Computed values

r²SCAN + spin-orbit coupling predicts that holes in C8H7CuO2S (Pc) has a thermoelectric power (TEP) at 900 K with doping of 1e+18 per cubic centimetre of 588 μV/K, a thermoelectric power (TEP) at 900 K with doping of 1e+19 per cubic centimetre of 391 μV/K and a thermoelectric power (TEP) at 900 K with doping of 1e+20 per cubic centimetre of 194 μV/K. r²SCAN + spin-orbit coupling gives electrons in Ca2B2O5 (P212121) a thermoelectric power (TEP) at 900 K with doping of 1e+18 per cubic centimetre of -560 μV/K, a thermoelectric power (TEP) at 900 K with doping of 1e+19 per cubic centimetre of -363 μV/K and a thermoelectric power (TEP) at 900 K with doping of 1e+20 per cubic centimetre of -176 μV/K.